| Formula | Symmetry | Case | Functional | Remark | Result |
|---|---|---|---|---|---|
| tetragonal MnCuAl | P4/nmm | - | r2SCAN+SOC | - | magnetocrystalline anisotropy coefficient -0.18 MJ/m³; E_MAE -0.044 meV per magnetic atom |
| tetragonal Cr2RuRh9 | P4/mmm | - | r2SCAN+SOC | - | magnetocrystalline anisotropy coefficient -0.095 MJ/m³; E_MAE -0.048 meV per magnetic atom |
| hexagonal LaPdP | P6_3/mmc | - | HSE06+SOC | - | intrinsic Seebeck coefficient along the a axis at 600 K -8 μV/K |
| AgZn/GaN(000-1) contact | - | - | r2SCAN with HSE06 band edges | this method failed its lab check | n-SBH 1.67 eV; p-SBH 1.48 eV |
| monoclinic BaTi5O11 | P2_1/c | manganese incorporated on the titanium sublattice (Mn_Ti), 4e site (0.49, 0.17, 0.07) | r2SCAN with HSE06 band edges | - | 300 K emission peak width (FWHM) for capture of a VBM hole by the -1 charge state 0.70 eV |
| monoclinic BiTeSe3 | P2_1/m | n-type conduction | r2SCAN+SOC | The undoped crystal's own electrons and holes change the coefficient by 10 μV/K or more up to 10²¹ per cm³ at 300 K, up to 10²¹ at 600 K and up to 10²¹ at 900 K, and the second set's often at heavier doping and lower temperature too. Those values hang on the overlap, and on giving electrons and holes the same relaxation time. r2SCAN can close a real gap. HSE06 gives these bands no gap | thermoelectric power at 900 K and a carrier density of 1e+18 cm⁻³ -4 μV/K; thermoelectric power at 900 K and a carrier density of 1e+19 cm⁻³ -4 μV/K; thermoelectric power at 900 K and a carrier density of 1e+20 cm⁻³ -4 μV/K; thermoelectric power at 900 K and a carrier density of 1e+21 cm⁻³ -3 μV/K |
| Sc3NbCo4 | I4/mmm | - | r2SCAN+SOC | - | μ_orb of Nb (spins ∥ c) 0.001 μB; orbital moment per Nb atom (M ∥ a) 0.004 μB |
| rhombohedral Mg12IrIn6 | R-3 | - | DFT (r2SCAN) | - | electric field gradient Vzz at Ir -6.80 ×10²¹ V/m²; EFG asymmetry parameter η at the Ir site 0.00; magnitude of e²qQ/h at the Ir site 134 MHz; highest Ir NQR frequency 67.0 MHz |
| rhombohedral K3Na3VI8 | R-3m | - | r2SCAN+SOC | - | magnetocrystalline anisotropy coefficient 0.0049 MJ/m³; E_MAE 0.018 meV per magnetic atom |
| rhombohedral PdAuSe2 | R-3m | - | DFT (r2SCAN) | - | electric field gradient Vzz at Au -36.0 ×10²¹ V/m²; EFG asymmetry parameter η at the Au site 0.00; magnitude of e²qQ/h at the Au site 476 MHz; highest Au NQR frequency 238 MHz |
| tetragonal SrSn3Te4 | P4/mmm | n-type conduction | r2SCAN+SOC | The undoped crystal's own electrons and holes change the coefficient by 10 μV/K or more up to 10¹⁹ per cm³ at 600 K and up to 10¹⁹ at 900 K, and the second set's often at heavier doping and lower temperature too. Those values, of which some even have their sign reversed, hang on the gap, and on giving electrons and holes the same relaxation time. r2SCAN usually makes a gap too narrow. HSE06 gives these bands a gap of 0.29 eV | (S²σ/τ)_max at T = 300 K 23 ×10¹⁰ W/(m K² s); (S²σ/τ)_max at T = 600 K 85 ×10¹⁰ W/(m K² s); (S²σ/τ)_max at T = 900 K 170 ×10¹⁰ W/(m K² s) |
| tetragonal YTiSb | I4/mmm | - | r2SCAN+SOC | - | μ_orb of Ti (spins ∥ [110]) -0.030 μB; μ_orb of Ti (spins ∥ [1 −1 0]) -0.022 μB |
| monoclinic Fr3BiF7 | Cm | - | DFT (r2SCAN) | - | mean atomic volume 24.4 Å^3/atom |
| SrMgNiH4 | P213 | Sr vacancy | DD-RSH-CAM | further charges may be stable | E(0/1-) - E_VBM 2.63 eV; E_CBM - E(0/1-) 0.56 eV; E(1-/2-) - E_VBM 2.81 eV; E_CBM - E(1-/2-) 0.38 eV |
| tetragonal Pb2ZrTiO6(100) [perovskite (110)]/trigonal Ge3N4(10-10) stack | - | - | r2SCAN+rVV10 with HSE06 band edges | this method missed its lab check | conduction-band offset (Pb2ZrTiO6 minus Ge3N4) -1.78 eV |
| R-3m AgScO2(11-20) on Cc Ga2S3(010) | - | - | r2SCAN+rVV10 | - | work of separation W_sep 0.72 J/m2; interface dipole -2.69 eV |